Simulation summary

formula	method	remark	result
the reaction RuO4* → RuO3* + O* on Ru(10-11)	harmonic transition-state theory on rev-vdW-DF2	this method missed its lab check on barriers; it probably has a faster way to split	log10 kf(200 °C) in s⁻¹ 11.3; log10 kf(300 °C) in s⁻¹ 11.5; log10 kf(400 °C) in s⁻¹ 11.7; log10 of the site-normalized backward rate constant in s⁻¹ at unit coverages, 300 °C 7.4; reactive sticking coefficient at 300 °C (log10) 0.0
reaction Mo((CH3)3CN)2(N(CH3)2)2* + O* → Mo((CH3)3CN)2(CH3NCH2)(N(CH3)2)* + OH* on Mo(110)	harmonic transition-state theory on r²SCAN+rVV10//rev-vdW-DF2	the same calculation in rev-vdW-DF2 missed its lab check on barriers	log10 of the forward reaction rate per site in s⁻¹ at unit coverages and 200 °C -1.6; log10 of the forward reaction rate per site in s⁻¹ at unit coverages and 300 °C 0.9; log10 of the forward reaction rate per site in s⁻¹ at unit coverages and 400 °C 2.7; log10 of the site-normalized backward rate constant in s⁻¹ at unit coverages, 300 °C 1.6
RhCl3* + Al* → RhCl2* + AlCl* on Rh(111)	harmonic transition-state theory on RPBE//rev-vdW-DF2	no saddle, as the path falls straight to the products	log10 of the forward reaction rate per site in s⁻¹ at unit coverages and 200 °C 13.0; log10 of the forward reaction rate per site in s⁻¹ at unit coverages and 300 °C 13.1; log10 of the forward reaction rate per site in s⁻¹ at unit coverages and 400 °C 13.1